| compound | space group | system | functional | remark | result |
|---|---|---|---|---|---|
| Cu4OS3 | I-42m, no. 121 | - | MACE-MPA-0 (machine-learned potential) | - | bulk modulus K 69 GPa |
| GeSi2Ti2 | Immm, no. 71 | - | TM | - | mean atomic volume 15.1 Å³ per atom |
| AlB2-type B2Zr | - | -1.6% uniaxial strain along [1-100] | HSE | - | near-Fermi-level density of states (DOS, window half-width ≈ 0.2 eV) 0.080 states/eV per atom; ΔE vs. the undeformed cell 4.961 meV atom⁻¹; longitudinal stress in uniaxial tension (+) or compression (−) -9.809 GPa |
| BaMn2Sb2 | I4/mmm | - | r²SCAN | not the ground state; doubtful: it relaxed to a cell whose proportions differ from the given one's by over 8% | magnetic moment per atom 1.87 μ_B/atom |
| MgZrPtAg | F-43m | - | EAM (force field) | - | VRH shear modulus G 34.74 GPa; VRH Young's modulus 96.53 GPa; elastic constant C11 160.7 GPa; elastic constant C12 138.2 GPa; elastic constant C44 70.46 GPa; Poisson's ratio (Voigt–Reuss–Hill average) 0.390 |
| ZnTl2SnP4 | I-42m | - | r²SCAN | - | highest phonon frequency at q = 0 for the cell used in the calculation 330.3 cm⁻¹ |
| Al4NP3 | Amm2, no. 38 | - | GGA-PBEsol | - | bulk modulus K 98 GPa |
| HfLaRh2 | P4/mmm, no. 123 | - | GGA-PBEsol | - | softest optical mode frequency at q = 0 (negative if unstable) 59.98 cm⁻¹; phonon contribution to the basal-plane electrical resistivity at room temperature 57.60 uOhm cm; 300 K lattice-scattering resistivity along c 56.68 uOhm cm; electron-phonon mass enhancement parameter λ 1.078; electron mean free path λ (300 K) 2.261 nm |
| Ti2VZn | P4/mmm | - | rSCAN | doubtful: it includes the strain energy of another functional's geometry | heat of formation -0.09 eV/atom |
| CaTiF6 | Fm-3m | +2% uniaxial strain along [110] | SevenNet-l3i5 (machine-learned potential) | - | ΔE vs. the undeformed cell 0.798 meV atom⁻¹; longitudinal stress in uniaxial tension (+) or compression (−) 0.722 GPa |
| AsInS | P21/m, no. 11 | - | DFT-LDA | without LO-TO splitting | highest optical phonon frequency at Γ 283 cm⁻¹ |
| AlGaIn2P2Sb2 | Cm, no. 8 | -2.4% biaxial strain in the (010) plane, other dimensions held | HSE | - | computed direct gap Eg,dir 1.407 eV; ΔE vs. the undeformed cell 15.41 meV atom⁻¹; mean biaxial stress (tension positive) -3.982 GPa |